Crystal, Symmetry, Case, Method, Calculated band gap [eV], observed
Sc3HfCu2(110) slab, P4mm, 9.0-Å-thick slab, HSE06, 0.00, -
α-quartz silica, P3221, -, HSE06@PBE, 7.79, "band gap 9.0 eV (quartz, approximate)"